Relaxed structures from a DFT study of B on Al's site at the As core of the 30° Shockley partial in AlAs (F-43m)

They can include metastable forms and reference structures, such as a clean host or a free molecule. Learned potentials proposed many of the starting structures, and made any amorphous part.

The defect in the dipole's cell (Al287As288B, charge +2), relaxed in r2SCAN:
576
Lattice="21.4726 -19.6914 0.9582 20.3661 19.6914 -0.876 0 0 16.0645" pbc="T T T"
As 12.515 9.407 -0.375
Al 14.851 10.222 -0.259
Al 28.764 10.234 -0.312
As 17.217 6.14 -0.204
As 24.182 6.133 -0.168
Al 19.54 6.952 -0.17
Al 26.486 6.957 -0.222
As 19.518 9.411 -0.189
As 26.462 9.409 -0.23
Al 21.839 10.227 -0.182
As 14.879 12.692 -0.24
As 21.848 12.686 -0.152
Al 17.215 13.505 -0.164
Al 24.164 13.505 -0.183
As 21.94 2.853 -0.084
Al 17.282 3.684 -0.135
Al 24.243 3.679 -0.106
As 17.283 15.97 -0.082
As 24.232 15.96 -0.127
Al 19.622 16.803 -0.056
Al 15.23 0.413 0.031
Al 22.064 0.398 0.041
As 12.982 -0.463 0.099
Al 12.944 -2.923 0.238
Al 26.903 -2.878 0.241
As 10.639 -3.827 0.267
As 29.34 -6.965 0.39
Al 10.71 -6.26 0.422
As 31.688 -3.612 0.387
Al 31.668 -6.11 0.482
As 8.396 -7.022 0.597
Al 6.185 -2.907 0.676
Al 34.048 -2.859 0.805
As 6.149 -0.44 0.827
Al 3.913 0.438 0.939
As 41.265 -0.422 1.045
Al 38.97 0.418 1.099
As 34.248 -0.394 1.168
As 4.247 2.877 1.195
Al 6.619 3.647 1.257
As 6.662 6.116 1.366
Al 34.574 3.785 1.464
As 34.588 6.223 1.508
Al 9.003 6.916 1.553
Al 11.347 10.246 1.611
As 9.59 -0.656 1.667
As 11.443 2.806 1.667
As 32.258 3.044 1.666
As 13.707 6.132 1.71
Al 29.947 7.018 1.661
As 29.937 9.459 1.678
Al 13.763 3.671 1.787
Al 27.698 3.701 1.845
As 20.704 6.13 1.847
As 27.658 6.154 1.779
Al 23.018 6.948 1.84
Al 16.038 6.951 1.79
As 16.024 9.414 1.762
As 22.991 9.404 1.824
Al 18.353 10.227 1.816
Al 25.303 10.22 1.787
As 18.372 12.691 1.846
As 25.298 12.672 1.814
As 18.453 2.857 1.896
As 25.411 2.857 1.907
Al 20.768 3.674 1.912
Al 20.699 13.509 1.864
As 20.767 15.971 1.939
Al 23.098 16.801 1.912
As 30.122 -0.428 2.028
Al 11.766 0.384 2.022
Al 25.551 0.404 2.03
As 16.291 -0.416 2.097
As 23.254 -0.426 2.053
Al 18.599 0.405 2.058
Al 32.264 0.673 2.108
As 18.762 -16.814 2.191
Al 21.085 -15.984 2.157
As 21.144 -13.525 2.241
As 21.072 -3.693 2.187
Al 16.395 -2.872 2.195
Al 23.389 -2.881 2.193
Al 16.538 -12.673 2.302
Al 23.471 -12.71 2.251
As 16.53 -10.224 2.331
As 23.492 -10.249 2.283
Al 18.847 -9.415 2.284
Al 25.821 -9.442 2.327
As 18.818 -6.96 2.27
As 25.812 -6.977 2.302
Al 14.167 -6.153 2.344
Al 21.136 -6.15 2.253
As 14.078 -3.7 2.279
As 28.101 -3.694 2.287
Al 30.429 -2.869 2.339
Al 11.879 -9.408 2.449
Al 28.14 -6.163 2.374
Al 9.558 -3.032 2.355
As 30.497 -10.293 2.47
As 32.841 -6.96 2.518
As 11.852 -6.949 2.467
Al 7.239 -6.212 2.616
Al 35.186 -6.177 2.718
As 7.258 -3.766 2.673
Al 7.513 0.388 2.7
As 35.245 -3.706 2.796
Al 37.605 -2.895 2.892
As 2.845 -0.426 2.958
Al 0.554 0.418 3.013
As 37.818 -0.434 3.092
Al 35.547 0.414 3.156
As 7.832 2.797 3.259
As 35.682 2.88 3.427
Al 33.429 7.032 3.532
Al 10.194 3.58 3.607
As 10.184 6.065 3.591
As 12.515 9.409 3.643
Al 31.104 3.849 3.684
As 31.103 6.27 3.667
Al 12.512 6.93 3.695
Al 28.775 10.246 3.704
As 14.942 2.854 3.835
As 28.866 2.877 3.847
As 17.21 6.131 3.813
As 24.188 6.134 3.847
Al 19.535 6.947 3.848
Al 26.492 6.964 3.793
As 19.515 9.408 3.828
As 26.468 9.416 3.785
Al 14.85 10.226 3.76
Al 21.835 10.226 3.835
As 14.874 12.697 3.78
Al 24.166 13.508 3.838
As 21.944 2.853 3.93
Al 17.272 3.673 3.886
Al 24.245 3.678 3.909
As 21.848 12.687 3.865
Al 17.211 13.505 3.856
As 17.273 15.969 3.941
As 24.225 15.972 3.909
Al 28.956 0.415 4.025
Al 19.612 16.8 3.961
As 19.791 -0.422 4.06
As 26.684 -0.432 4.072
Al 15.067 0.406 4.072
Al 22.09 0.4 4.051
As 22.228 -16.814 4.157
Al 17.627 -15.975 4.216
Al 24.564 -15.989 4.168
As 17.577 -3.691 4.205
As 24.57 -3.703 4.224
Al 19.891 -2.877 4.18
As 12.726 -0.43 4.174
As 17.672 -13.516 4.295
As 24.63 -13.53 4.26
Al 19.992 -12.698 4.257
Al 26.968 -12.728 4.322
As 26.997 -10.259 4.345
As 20 -10.239 4.29
Al 15.369 -9.412 4.348
Al 22.323 -9.427 4.287
As 15.339 -6.961 4.339
As 22.303 -6.968 4.27
Al 24.628 -6.163 4.296
Al 17.651 -6.145 4.276
Al 12.941 -2.882 4.301
Al 26.89 -2.884 4.262
As 13.054 -10.218 4.431
As 29.342 -6.963 4.405
As 31.703 -3.617 4.401
Al 29.331 -9.445 4.454
Al 10.681 -6.137 4.49
Al 31.673 -6.115 4.496
As 10.632 -3.653 4.49
As 8.393 -6.997 4.612
Al 6.181 -2.902 4.723
Al 34.075 -2.885 4.801
As 6.447 -0.439 4.798
Al 4.104 0.407 4.928
As 41.216 -0.426 5.077
Al 38.93 0.42 5.139
Al 32.233 0.676 5.09
As 34.375 -0.435 5.155
As 4.272 2.863 5.204
Al 6.623 3.661 5.261
As 6.668 6.128 5.372
Al 34.584 3.789 5.454
As 34.586 6.231 5.522
As 32.28 3.026 5.649
Al 9.007 6.924 5.563
Al 11.349 10.252 5.627
As 11.398 2.785 5.708
As 13.696 6.117 5.731
Al 29.942 7.023 5.696
As 29.935 9.461 5.702
Al 13.74 3.651 5.813
Al 27.692 3.703 5.844
As 27.654 6.155 5.797
Al 16.03 6.941 5.807
As 16.02 9.406 5.778
As 22.99 9.402 5.84
Al 18.35 10.222 5.833
Al 25.301 10.216 5.803
As 25.293 12.668 5.836
As 18.46 2.859 5.91
As 25.406 2.856 5.925
Al 20.773 3.675 5.926
As 20.706 6.131 5.862
Al 23.019 6.947 5.853
As 18.37 12.684 5.861
Al 20.695 13.506 5.88
Al 23.074 16.807 5.932
As 30.24 -0.387 6.017
Al 18.614 0.406 6.041
As 20.754 15.968 5.955
As 16.316 -0.421 6.05
As 23.239 -0.429 6.084
Al 25.533 0.402 6.068
As 18.754 -16.812 6.21
Al 21.079 -15.982 6.174
As 21.059 -3.693 6.206
Al 16.422 -2.875 6.213
Al 23.379 -2.884 6.212
As 21.143 -13.523 6.256
Al 16.537 -12.669 6.317
Al 23.469 -12.703 6.266
As 23.493 -10.243 6.297
Al 18.843 -9.412 6.303
Al 25.824 -9.437 6.343
As 18.81 -6.956 6.29
As 25.819 -6.971 6.316
Al 21.13 -6.15 6.272
As 14.121 -3.707 6.294
As 28.117 -3.682 6.298
Al 30.446 -2.841 6.341
Al 11.652 0.384 6.268
As 16.524 -10.218 6.352
Al 14.176 -6.161 6.353
Al 28.148 -6.154 6.389
As 30.499 -10.287 6.484
Al 11.886 -9.432 6.452
As 11.87 -6.987 6.454
As 32.841 -6.955 6.537
Al 7.234 -6.221 6.644
Al 35.184 -6.167 6.741
As 7.235 -3.777 6.724
Al 9.538 -3.016 6.66
As 35.236 -3.692 6.83
Al 37.596 -2.884 6.917
As 2.874 -0.418 6.906
Al 7.37 0.434 6.948
Al 0.578 0.419 6.985
As 37.747 -0.417 7.133
Al 35.464 0.468 7.223
As 9.539 -0.611 7.268
As 7.783 2.853 7.298
As 35.665 2.913 7.448
Al 10.167 3.605 7.637
As 10.175 6.083 7.61
Al 33.425 7.037 7.554
Al 31.105 3.771 7.684
As 31.118 6.214 7.677
Al 12.509 6.936 7.713
As 12.516 9.413 7.658
Al 28.764 10.24 7.722
As 14.966 2.858 7.847
As 17.217 6.141 7.829
Al 26.486 6.956 7.812
As 19.515 9.409 7.845
As 26.462 9.407 7.802
Al 14.852 10.225 7.775
As 14.881 12.695 7.793
As 21.939 2.852 7.949
As 28.849 2.892 7.858
Al 17.284 3.686 7.899
Al 24.243 3.678 7.927
As 24.181 6.132 7.864
Al 19.54 6.951 7.863
Al 21.834 10.223 7.852
As 21.839 12.682 7.883
Al 17.217 13.507 7.871
Al 24.153 13.498 7.856
As 24.18 15.956 7.93
Al 29.03 0.454 7.994
As 17.288 15.971 7.954
Al 19.629 16.803 7.986
As 19.755 -0.419 8.082
As 26.745 -0.421 8.074
Al 15.235 0.416 8.071
Al 22.062 0.397 8.072
As 22.234 -16.813 8.166
Al 17.624 -15.973 8.236
Al 24.569 -15.989 8.174
As 17.565 -3.686 8.244
As 24.58 -3.698 8.234
Al 19.882 -2.874 8.205
As 12.991 -0.462 8.153
As 17.673 -13.515 8.309
As 24.633 -13.529 8.268
Al 19.993 -12.697 8.273
Al 26.97 -12.729 8.335
As 20.004 -10.239 8.303
Al 22.327 -9.427 8.303
As 22.309 -6.967 8.283
Al 24.634 -6.16 8.31
Al 17.641 -6.142 8.299
Al 13 -2.924 8.333
Al 26.901 -2.878 8.271
As 26.998 -10.259 8.361
Al 15.359 -9.407 8.37
As 15.325 -6.953 8.369
As 29.341 -6.964 8.421
As 31.69 -3.611 8.419
As 13.038 -10.202 8.468
Al 29.332 -9.446 8.47
Al 10.738 -6.286 8.519
Al 31.669 -6.109 8.514
As 8.402 -7.014 8.628
As 10.759 -3.876 8.576
Al 6.112 -2.901 8.743
Al 34.051 -2.859 8.836
As 6.151 -0.429 8.872
Al 3.913 0.441 8.98
As 41.268 -0.421 9.076
Al 38.972 0.418 9.13
As 34.249 -0.394 9.198
As 4.238 2.883 9.231
Al 6.598 3.682 9.297
As 6.655 6.141 9.403
Al 34.575 3.783 9.493
As 34.589 6.221 9.536
Al 9.002 6.922 9.589
Al 11.348 10.249 9.645
As 11.442 2.821 9.698
As 32.258 3.043 9.697
As 13.709 6.137 9.743
Al 29.947 7.019 9.695
As 29.938 9.459 9.712
As 9.595 -0.61 9.803
Al 13.765 3.678 9.819
As 27.658 6.155 9.813
Al 16.039 6.954 9.823
As 16.025 9.416 9.796
Al 25.305 10.223 9.819
As 25.302 12.676 9.847
As 18.455 2.859 9.93
As 25.411 2.858 9.94
Al 20.77 3.676 9.945
Al 27.698 3.701 9.878
As 20.705 6.132 9.88
Al 23.019 6.95 9.872
As 22.993 9.406 9.857
Al 18.354 10.229 9.851
As 18.373 12.692 9.882
Al 20.7 13.51 9.903
As 20.77 15.971 9.99
Al 23.101 16.801 9.982
As 16.306 -0.418 10.132
As 23.254 -0.426 10.084
As 30.122 -0.428 10.059
Al 11.785 0.408 10.077
Al 18.609 0.406 10.091
Al 25.552 0.404 10.062
Al 32.265 0.673 10.139
As 18.763 -16.814 10.221
Al 21.086 -15.984 10.188
As 21.074 -3.693 10.216
Al 23.391 -2.882 10.223
As 21.146 -13.525 10.271
Al 16.539 -12.674 10.332
Al 23.473 -12.71 10.283
As 23.492 -10.249 10.313
Al 18.848 -9.415 10.315
As 18.819 -6.96 10.3
As 25.813 -6.978 10.334
Al 21.137 -6.15 10.284
As 28.101 -3.694 10.317
Al 16.404 -2.873 10.261
As 16.531 -10.224 10.36
Al 25.822 -9.443 10.361
Al 14.165 -6.151 10.394
Al 28.141 -6.163 10.406
As 14.09 -3.697 10.384
Al 30.429 -2.869 10.37
As 30.497 -10.288 10.504
Al 11.882 -9.41 10.513
Al 9.56 -2.988 10.549
As 11.855 -6.955 10.571
As 32.842 -6.958 10.551
Al 7.244 -6.207 10.648
As 7.258 -3.759 10.702
Al 35.187 -6.175 10.751
As 35.246 -3.705 10.829
Al 7.499 0.419 10.758
Al 37.605 -2.895 10.926
As 2.838 -0.424 10.996
Al 0.548 0.419 11.047
As 37.819 -0.434 11.123
Al 35.548 0.413 11.186
As 7.819 2.823 11.289
As 35.683 2.878 11.457
Al 10.188 3.576 11.644
As 10.183 6.063 11.626
Al 33.435 7.015 11.566
Al 31.104 3.847 11.716
As 31.105 6.267 11.698
Al 12.511 6.928 11.73
As 12.515 9.408 11.676
Al 28.78 10.248 11.736
As 17.212 6.133 11.846
Al 26.494 6.969 11.826
As 26.473 9.423 11.818
Al 14.849 10.225 11.794
As 14.873 12.696 11.814
As 14.942 2.852 11.866
As 28.866 2.875 11.879
Al 17.272 3.675 11.919
Al 24.247 3.682 11.942
As 24.19 6.138 11.879
Al 19.537 6.951 11.881
As 19.52 9.411 11.861
Al 21.842 10.232 11.869
As 21.861 12.694 11.9
Al 17.209 13.505 11.89
Al 24.181 13.517 11.875
As 21.947 2.857 11.962
As 17.269 15.969 11.977
As 24.283 15.978 11.966
Al 19.606 16.8 12.001
As 19.799 -0.42 12.094
As 26.684 -0.432 12.104
Al 15.09 0.406 12.105
Al 22.096 0.403 12.084
Al 28.956 0.414 12.058
As 22.225 -16.813 12.192
Al 17.627 -15.976 12.247
Al 24.56 -15.987 12.206
As 17.603 -3.696 12.248
Al 19.909 -2.875 12.216
As 12.758 -0.435 12.199
As 17.673 -13.518 12.324
As 24.628 -13.528 12.295
Al 19.993 -12.699 12.288
As 20.002 -10.24 12.32
Al 22.325 -9.428 12.319
As 22.305 -6.969 12.301
Al 17.661 -6.15 12.312
Al 24.63 -6.163 12.328
As 24.572 -3.703 12.254
Al 26.892 -2.884 12.293
Al 26.966 -12.727 12.367
As 26.996 -10.258 12.383
Al 15.377 -9.419 12.382
As 15.352 -6.97 12.375
As 29.341 -6.962 12.438
As 31.701 -3.617 12.433
Al 12.879 -2.883 12.396
As 13.068 -10.241 12.471
Al 29.33 -9.444 12.489
Al 31.672 -6.115 12.529
As 8.398 -6.994 12.643
Al 10.66 -6.076 12.58
As 10.515 -3.56 12.799
Al 6.259 -2.898 12.783
Al 34.073 -2.885 12.833
As 6.422 -0.432 12.825
Al 4.087 0.411 12.967
As 41.211 -0.426 13.111
Al 32.233 0.674 13.121
As 34.376 -0.436 13.187
Al 38.926 0.421 13.172
As 4.272 2.865 13.24
Al 6.63 3.644 13.311
As 6.669 6.114 13.416
Al 34.587 3.779 13.487
As 34.592 6.218 13.555
Al 9.006 6.919 13.598
As 11.379 2.736 13.742
As 32.28 3.023 13.681
Al 29.944 7.019 13.728
As 29.938 9.457 13.733
Al 11.347 10.249 13.66
Al 13.725 3.626 13.844
As 13.688 6.098 13.762
As 27.655 6.155 13.829
Al 16.024 6.933 13.839
As 16.018 9.399 13.81
Al 25.323 10.247 13.835
As 18.464 2.863 13.942
Al 27.693 3.703 13.876
As 20.713 6.139 13.894
Al 23.028 6.961 13.885
As 23.008 9.421 13.872
Al 18.349 10.219 13.865
As 18.372 12.683 13.893
As 25.338 12.711 13.867
Al 20.698 13.506 13.912
As 30.239 -0.388 14.049
As 25.407 2.857 13.957
Al 20.777 3.682 13.958
As 20.762 15.968 13.987
Al 23.087 16.804 13.963
As 16.328 -0.422 14.085
As 23.242 -0.428 14.118
Al 18.623 0.41 14.074
Al 25.535 0.403 14.101
As 18.751 -16.812 14.243
Al 21.076 -15.981 14.209
As 21.072 -3.694 14.241
Al 16.436 -2.875 14.242
Al 23.388 -2.883 14.245
As 21.141 -13.523 14.29
Al 16.54 -12.675 14.349
Al 23.467 -12.702 14.301
As 23.492 -10.242 14.33
Al 18.849 -9.416 14.335
As 18.82 -6.961 14.324
Al 21.137 -6.151 14.305
As 14.141 -3.716 14.323
As 28.117 -3.682 14.331
Al 11.626 0.311 14.265
As 16.532 -10.225 14.384
Al 25.823 -9.437 14.379
As 25.818 -6.971 14.35
Al 14.184 -6.168 14.384
Al 28.147 -6.154 14.422
Al 30.445 -2.841 14.373
As 30.498 -10.291 14.518
Al 11.891 -9.448 14.479
As 11.884 -7.008 14.477
As 32.839 -6.957 14.57
Al 7.291 -6.162 14.674
As 7.503 -3.693 14.749
B 9.524 -3.008 14.741
Al 35.181 -6.168 14.773
As 35.231 -3.693 14.863
Al 37.589 -2.884 14.949
As 2.863 -0.42 14.94
Al 0.57 0.421 15.019
Al 7.407 0.352 14.962
As 9.53 -0.881 15.169
As 37.745 -0.417 15.166
Al 35.462 0.467 15.258
As 7.814 2.785 15.328
As 35.665 2.911 15.485
As 10.176 6.07 15.641
Al 33.429 7.025 15.584
Al 10.175 3.59 15.671
Al 31.105 3.768 15.716
As 31.119 6.211 15.709
Al 12.508 6.928 15.743
As 14.963 2.854 15.878
As 28.849 2.891 15.89
Al 29.03 0.454 16.027
As 19.757 -0.418 16.117
As 26.746 -0.421 16.107
As 22.233 -16.813 16.199
Al 24.569 -15.989 16.209
Al 19.893 -2.873 16.235
Al 17.622 -15.973 16.27
As 17.672 -13.516 16.344
As 24.631 -13.53 16.302
Al 19.993 -12.698 16.308
As 20.005 -10.24 16.339
Al 22.327 -9.427 16.337
As 22.31 -6.967 16.318
Al 24.634 -6.158 16.344
Al 17.649 -6.145 16.329
As 17.58 -3.689 16.267
As 24.582 -3.697 16.27
Al 26.971 -12.735 16.373
As 26.998 -10.264 16.395
Al 15.366 -9.415 16.4
As 15.336 -6.962 16.396
As 13.046 -10.217 16.49
Al 29.33 -9.448 16.503
